First-principles data

MnCuRb2Cl6 (space group P-3m1, No. 164); DFT-PBEsol (remark: doubtful); formation energy: -1.34 eV/atom
NiPtCoMn (space group Pmmm, No. 47); vdW-DF2 (remark: doubtful: it includes the strain energy of another functional's geometry); formation energy: -0.01 eV/atom
MnSn4 (space group Fmmm); DFT (r2SCAN); formation energy: 0.05 eV/atom
GaInAg2Sr12 (space group Cmmm, No. 65); MACE-MPA-0 (machine-learned potential); formation energy: -0.17 eV/atom
NiCo5NbTa (space group P4/mmm, No. 123); r2SCAN+rVV10 (remark: doubtful: it includes the strain energy of another functional's geometry); formation energy: -0.08 eV/atom
Sn4Se3S (space group C2); SCAN+rVV10; formation energy: -0.23 eV/atom
GaIr8 (space group I4/mmm, No. 139); DFT-PBEsol; formation energy: 0.01 eV/atom
AgLiWO4 (space group C2), C2 order; DFT (r2SCAN); formation energy: -1.58 eV/atom